## hafnium oxide (HfO<sub>2</sub>) [Pca2<sub>1</sub>, no. 29], La<sub>Hf</sub>–Ta<sub>Hf</sub> pair, charge +1, spin 1/2, about C1 symmetry, nucleus: Hf with 7 O at 2.03 to 2.28 Å, 4.0 Å from the atom with the most spin
r²SCAN on HSE06 geometries results
remark: a lower, rearranged state exists; the electron may be partly the host's own
Voronoi spin population of the atom: 0.006 electrons